amorphous Al₂O₃ with 7.2 F atoms/nm², surface Al atom (bonded to F, H and 4 O; 1.8 Å below the adsorbate-free surface's top heavy atom) beside intact adsorbed SiHMe3, θ = 0.90 nm⁻² / HSE06 ΔSCF on r2SCAN+rVV10 geometries (remark: its lab check passed, but had no case like this; one small patch, and a learned potential made the glass; the surface is metastable, as it has a lower form) / core-level Al 2p3/2 binding-energy shift (relative to the substrate's own line) 0.47 eV